Computed values

reaction of [Ni(H2O)6]²⁺ with C3H3N2⁻ in water to give [Ni(C3H4N2)(OH)(H2O)4]⁺ and H2O, ligand, in any protonation state: imidazole by LC-ωPBE-D3(BJ)/SMD//B3LYP-D4 with no outer waters (remark: the same calculation in ωB97M-V/SMD missed its lab check; the method's mean absolute error on like measurements is 8.8 log units) → log10 of the binding constant at 25 °C 12.7